DFT results

Ti$_{5}$Si$_{3}$ [No. 193], Ni in solid solution, Δμ$_{i}$ ≤ 0 and vacancy E$_{f}$ ≥ 0 as the only bounds on the rich limits, no limits from other compounds
functional: PBEsol on r2SCAN geometries
remark: not checked against measurements; a lower electronic state may exist
Ti-rich equilibrium activation enthalpy of interstitial diffusion, with its most stable site as the zero of energy: 1.10 eV
Si-rich equilibrium activation enthalpy of interstitial diffusion, with its most stable site as the zero of energy: 1.12 eV

CoSi2 [Fm-3m], dissolved Ru, rich limits set by the pure elements or spontaneous vacancies, ignoring other compounds
functional: PBEsol on r2SCAN geometries
remark: not checked against measurements
Co-rich equilibrium activation enthalpy of interstitial diffusion, with its most stable site as the zero of energy: 2.69 eV
Si-rich equilibrium activation enthalpy of interstitial diffusion, with its most stable site as the zero of energy: 2.87 eV